| Formula | Space group | Functional | Average volume per atom [Å3/atom] |
|---|---|---|---|
| Ca2Mg3ZnAs2P2 | Pm, no. 6 | r2SCAN | 21.7 |